| Formula | Space group | Method | Remark | Result |
|---|---|---|---|---|
| W$_{2}$Cr$_{3}$Si | R$\bar{3}$m | r²SCAN | - | total spin moment (SOC included) 0.11 μB per formula unit |
| Tm3AuO6 | P-1 | r²SCAN | - | hole eff. mass (26° from [1$\bar{1}$0]) 1.4 m_e; hole eff. mass (19° from [1$\bar{1}$$\bar{1}$]) 2.2 m_e; effective mass of holes at 16° to the a-axis 4.3 m_e |
| Na$_{2}$MnTe$_{2}$ | Ibam | r²SCAN+rVV10 shifted to the HSE06 gap | - | photon energy at which the direct absorption coefficient reaches 1 μm⁻¹ 3.04 eV; theoretical absorption threshold measured from the band-gap energy 0.18 eV; photon energy at which the direct absorption coefficient reaches 10 μm⁻¹ 3.16 eV; direct absorption coefficient at 589 nm 0.00 per μm; ideal PCE at 0.5 μm absorber thickness (direct transitions only) 3.9 % |
| Y$_{4}$CSeS$_{2}$ | P2/m | r²SCAN | - | L* value 54; a* -6; b* 0.00; metric chroma C*$_{ab}$ 6 |
| Mg$_{12}$RhIn$_{3}$ | P4/mmm | r²SCAN | - | Bader partial charge averaged over Mg sites 1.20 e; Bader partial charge averaged over Rh sites -5.04 e; Bader partial charge averaged over In sites -3.12 e |
| Rb$_{2}$MoO$_{2}$S$_{2}$ | C2/c | r²SCAN+rVV10 | - | ΔE$_{hull}$ 0.0 meV atom⁻¹; cohesive energy per atom 4.52 eV per atom; mass density 3.51 g/cm³ |
| FeTiRuO$_{6}$ | P$\bar{3}$1c | r²SCAN | - | ⟨μ$_{spin}$(Fe)⟩ including induced moments 4.59 μB; ⟨μ$_{spin}$(Ru)⟩ including induced moments 2.59 μB |
| rhombohedral K$_{2}$Sn$_{2}$O$_{3}$ | - | r²SCAN | - | zz component of the Sn electric-field-gradient tensor in its principal axis system -22.4 ×10²¹ V/m²; η$_{Q}$(Sn) 0.00; zz component of the O electric-field-gradient tensor in its principal axis system 9.22 ×10²¹ V/m²; η$_{Q}$(O) 0.13; O quadrupolar coupling magnitude 5.71 MHz; highest nuclear quadrupole resonance frequency of oxygen 1.71 MHz |
| CsCo2RhCl8 | R-3 | r²SCAN+U+rVV10 | - | density-of-states mass of conduction electrons 9.5 m_e; effective density of states for electrons at T = 300 K 7.3e+20 cm^-3; energy separation to the next conduction band of the same spin 0.00 eV; absolute energy difference between the majority- and minority-spin conduction band edges 0.13 eV; hole effective mass m$_{h}$* 5.7 m_e; DOS effective mass m*$_{DOS}$ (holes) 10 m_e |
| La$_{2}$Zn$_{3}$Ge$_{4}$ | Cmce | r²SCAN | - | formation energy -0.49 eV per atom |
| KTbSiS$_{4}$ | P2$_{1}$ | HSE06 | 4f levels left out | theoretical smallest valence-to-conduction band separation at the same k-point 3.85 eV |
| RbNiUTe$_{3}$ | P2$_{1}$/m | r²SCAN+rVV10 | - | Rb 4p electron count per atom (filled states) 6.0; DOS-weighted average of E − E$_{F}$ over occupied Rb 4p states -11.72 eV; Ni 3d electron count per atom (filled states) 8.9; DOS-weighted average of E − E$_{F}$ over occupied Ni 3d states -1.47 eV; U 6d electron count per atom (filled states) 2.6; U 5f electron count per atom (filled states) 2.9 |